Calculated properties

## Li2ZrF6 (space group P-31m)
r2SCAN results
remark: doubtful
mean electron effective mass: 4.61 electron masses

## H2O5SZn (space group No. 2)
PBEsol results
mean electron effective mass: 0.49 electron masses

## Hf2O6PbSr (space group No. 123)
optB88-vdW results
remark: doubtful
mean electron effective mass: 0.85 electron masses

## Li8SiGeO8 (space group Amm2), +0.8% uniaxial strain along [010]
PBE results
mean electron effective mass: 0.64 electron masses

## C2GaNb (space group No. 186)
PBE results
remark: doubtful: the gap is so narrow that the bands may be inverted
mean electron effective mass: 0.34 electron masses

## paraelectric lithium tantalate, under biaxial strain of +3% in the (0001) plane
PBEsol results
remark: doubtful
mean electron effective mass: 0.59 electron masses

## N3O4Sc3Ti2 (space group No. 119)
r2SCAN results
mean electron effective mass: 0.82 electron masses

## AuCuHgI4 (space group No. 16), with the lattice vectors of AgCuHgI4
PBEsol results
mean electron effective mass: 0.16 electron masses

## Al2O3 (space group R3m)
PW91 results
mean electron effective mass: 0.36 electron masses

## N8Si3Zr3 (space group No. 6)
PBE results
remark: doubtful
mean electron effective mass: 0.79 electron masses

## AuBr2ClCs (space group No. 8), under biaxial strain of +2% in the (100) plane
PBEsol results
remark: doubtful
mean electron effective mass: 0.18 electron masses

## polar orthorhombic zirconia
LDA results
remark: doubtful
mean electron effective mass: 1.81 electron masses

## Al5AsGaPSb4 (space group No. 6), under biaxial strain of +0.75% in the (100) plane
PBE results
mean electron effective mass: 0.10 electron masses

## AuNa5Sb2 (space group No. 166)
PBE results
mean electron effective mass: 0.39 electron masses

## AgBiCs2F6 (space group No. 225)
PBE results
mean electron effective mass: 0.74 electron masses

## thallium carbonate (Tl2CO3) (space group No. 12)
AM05 results
mean electron effective mass: 0.50 electron masses

## Cu2GaInO4 (space group No. 164)
r2SCAN results
mean electron effective mass: 0.48 electron masses

## Ga5InN6 (space group No. 8), +3% axial strain along [001] at fixed cross-section
r2SCAN results
mean electron effective mass: 0.14 electron masses

## O6Si2Ti (space group No. 21), with the lattice vectors of Si2GeO6
PBEsol results
remark: doubtful
mean electron effective mass: 3.24 electron masses

## CaSrTi2O6 (space group P4mm), -1.5% biaxial strain in the (001) plane
PBE results
remark: doubtful
mean electron effective mass: 0.70 electron masses

## Ag3Br2Cl (space group No. 187)
PBEsol results
mean electron effective mass: 0.18 electron masses

## N4O6Ti5Zr (space group No. 8)
PBEsol+U results
mean electron effective mass: 1.61 electron masses

## Be3CoO4 (space group No. 121)
r2SCAN+rVV10 results
mean electron effective mass: 1.03 electron masses

## Al3GaN4 (space group No. 9)
LDA results
remark: doubtful
mean electron effective mass: 0.37 electron masses